Simulation summary

| compound | system | method | remark | ¹⁷O QCC (C_Q) [MHz] |
|---|---|---|---|---|
| a-InGaZnO4 (cooling rate 270 K/ps) | O atom (bonded to 2 Ga and 1 Zn; 3.09 Å from the defect) at an O vacancy holding one H (charge +1; as H on metal; the missing O was bonded to 2 In, 1 Ga and 1 Zn; nearest metals Ga at 1.8 Å, Zn at 2.2 Å, In at 2.6 Å, In at 2.8 Å and Ga at 3.3 Å) | LAK on r2SCAN geometries | such values missed their lab check; a learned potential made the glass | 4.93 |